{"compound": "Ba2Sr3Mg2", "space_group": "Cmmm", "method": "r2SCAN", "electron occupation of the 5p subshell per barium atom": 6.0, "centre of gravity of the occupied Ba 5p states with respect to the Fermi energy [eV]": -14.61}
{"compound": "V3K2O8", "space_group": "P4bm, No. 100", "method": "r²SCAN+U", "electron occupation of the 3p subshell per potassium atom": 6.0, "DOS-weighted average of E − E_VBM over occupied K 3p states [eV]": -12.95, "electron occupation of the 3d subshell per vanadium atom": 3.0, "DOS-weighted average of E − E_VBM over occupied V 3d states [eV]": -4.62, "electron occupation of the 2p subshell per oxygen atom": 4.8, "DOS-weighted average of E − E_VBM over occupied O 2p states [eV]": -3.91}